Simulation summary

1. YZn(110) on a cubic C(110) substrate: r2SCAN+rVV10 with HSE06 band edges (remark: this method failed a lab check: a barrier's change between two metals on one substrate) electron barrier height 4.39 eV, hole barrier height 0.919 eV
2. SrAg$_5$(0001) with an AuSn$_4$(001) overlayer: r2SCAN+rVV10 interface separation energy 1.47 J/m2, minimum interfacial distance 2.67 Å, Φ(film) − Φ(substrate) 0.134 eV
3. PtSTe on HfNCl: HSE06 with r2SCAN's spin-orbit shift theoretical bandgap of the bottom layer 3.37 eV, theoretical bandgap of the top layer 1.23 eV
4. Si$_3$Ge(112) [diamond structure (110)]/ZnTe(110) interface: r2SCAN+rVV10 with HSE06 band edges valence band offset ΔE$_v$ (positive if lower in the substrate) 0.971 eV, conduction band offset ΔE$_c$ (positive if lower in the substrate) -0.238 eV
5. Fm-3m TiN(100) on P63/mmc Zr(10-11), fit 3: r2SCAN+rVV10 interface separation energy 2.93 J/m2, minimum interfacial distance 2.19 Å, Φ(film) − Φ(substrate) -1.03 eV
6. film of amorphous B$_{0.7}$Ba$_{0.3}$O$_{1.35}$ on GaN: dielectric-dependent PBE0 (remark: a learned potential made the glass) theoretical E$_g$ of the dielectric 7.67 eV
7. Fm-3m CsF(100) on I4/mmm K2UO4(001): r2SCAN+rVV10 interface separation energy 0.538 J/m2, minimum interfacial distance 2.65 Å, interface dipole potential step ΔV -0.346 eV
8. CuBS$_2$(101)/rhombohedral Al$_2$O$_3$(01$\bar{1}$2) interface: r2SCAN+rVV10 with HSE06 band edges valence band offset ΔE$_v$ (positive if lower in the substrate) 3.63 eV, conduction band offset ΔE$_c$ (positive if lower in the substrate) -1.83 eV